Task: estimate the optB88-vdW//rev-vdW-DF2 result for the reaction Al(N(CH3)2)(CH3)* → Al(CH3)* + N(CH3)2* on Mo(321) (remark: the same calculation in rev-vdW-DF2 missed its lab check).
Answer: activation energy from the adsorbed reactant 0.13 eV

Task: estimate the rev-vdW-DF2 result for CH3C(CH)OH(ads) → CH2C(CH)OH(ads) + H(ads) on the Ru(10-15) surface (remark: this method missed its lab check).
Answer: activation energy from the adsorbed reactant 0.52 eV